Simulation summary

homogeneous gas reaction in which ScBr3 and SiCl4 swap ligands to yield ScBr2Cl and SiBrCl3 by ωB97X-D3(BJ) -> Sc-Cl distance (new bond in the first product) 2.26 Å, Sc-Cl Mayer bond order (new bond in the first product) 1.11, Hirshfeld charge on the Sc in the first product 0.63 e, Si-Br distance (new bond in the second product) 2.18 Å, Si-Br Mayer bond order (new bond in the second product) 1.25, Hirshfeld charge on the Si in the second product 0.32 e
a bilayer of ZrSSe (Se-Zr-S from the bottom) on ZrS2 with its upper layer shifted 7/12 of the cell's long diagonal from AbC CaB stacking, sites lettered from the bottom, anions in capitals, strained to a common lattice, AbC AbC is at 1/3 by r2SCAN+rVV10 (remark: not checked against measurements) -> energy relative to AbC AbC stacking 26.69 meV per unit cell, interlayer spacing between the facing atomic planes 3.216 Å, electrostatic potential step (vacuum above minus below) 74.8 mV
amorphous Ga-Zn oxide (Ga:Zn = 2:1), O atom (neighbours Ga at 1.84 Å (which has 4 O), Ga at 1.87 Å (5 O), Zn at 2.08 Å (4 O), Zn at 2.17 Å (5 O); 2.47 Å from the defect) at an O vacancy (charge +2; the missing O was bonded to 3 Ga; nearest metals Ga at 2.4 Å, Ga at 2.5 Å, Ga at 2.6 Å, Ga at 2.8 Å and Zn at 3.0 Å), 1 eV broadening, energy scale calibrated to ZnO's measured peak by r2SCAN with half a core hole (remark: not checked against measurements; a learned potential made the glass; includes a lasting rearrangement of the glass) -> peak cross-section of the O K-edge absorption (1st of 2 peaks) 1.17 Mb, peak cross-section of the O K-edge absorption (2nd of 2 peaks) 1.19 Mb
bare W(110) surface, band of the C-O stretch of O bonded to C and two W (the higher in wavenumber of 2 such; one mode per cell) at the reacting site after the step Mo(CO)6 → Mo(CO)5* + CO*, computational cell 1.1 nm² in area by r2SCAN+rVV10 (remark: the product may have lower forms) -> mean length of the stretching bonds 1.273 Å, Cartesian force constant between the bond's two atoms (along the bond) 42.3 eV/Å²
alpha-antimony tritelluride, interstitial gold, Δμi = 0 for all elements, relative to the elemental phases by hybrid DFT (HSE06) (remark: an unsure finite-size correction; a lower state may be missing; not checked against measurements) -> formation energy with Fermi level in mid gap 0.91 eV, most stable charge with Fermi level in mid gap 1 e, formation energy with Fermi level at valence band top (charge +1) 0.68 eV, formation energy with Fermi level at valence band top (charge -1) 1.30 eV
ZnInGaO4 (indium gallium zinc oxide) (No. 160), zirconium incorporated on the indium sublattice, ordered model, q = +1, n_def = 1×10²⁰ cm⁻³, without phonon-carrier scattering by PBEsol (partly with r2SCAN force constants) + T-matrix and Boltzmann transport (remark: the same calculation in r2SCAN missed its lab check on dopants that give free carriers; the defect's scattering is probably a little low; the change in the bonds probably reaches beyond the atoms calculated; the real, disordered material conducts heat much less well) -> mean phonon-defect scattering rate from the force-constant change alone (0.5 THz) 0.0031 ns⁻¹, mean phonon-defect scattering rate from the force-constant change alone (1 THz) 0.049 ns⁻¹, mean phonon-defect scattering rate from the force-constant change alone (1.5 THz) 0.29 ns⁻¹, mean phonon-defect scattering rate from the force-constant change alone (2 THz) 1.6 ns⁻¹, mean phonon-defect scattering rate from the force-constant change alone (3 THz) 17 ns⁻¹
RuO(CH2CHCHCH2)* → Ru(CH2CHCHCH2)* + O* on Ru(10-15) precovered with 8.9 O/nm², slab area 1.35 × 10⁻¹⁴ cm² per cell by harmonic transition-state theory on RPBE//rev-vdW-DF2 (remark: the layer rearranges into a higher form than its reference, and a lower one may exist; the search may have missed a lower arrangement of the layer) -> log10 of the forward rate constant in s⁻¹ (200 °C) 1.0, log10 of the forward rate constant in s⁻¹ (300 °C) 3.1, log10 of the forward rate constant in s⁻¹ (400 °C) 4.6, log10 of the backward rate constant in s⁻¹ (300 °C, per site at unit coverages) -0.6
GaAs (gallium(III) arsenide), osmium incorporated on the gallium sublattice, spin state with total moment 1 μB for defect charge 0 and 2 μB for defect charge -1 by DD-r2SCAN (remark: the spin is unsure; such values missed their lab check) -> emission width at 0 K (hole capture at charge -1) 0.11 eV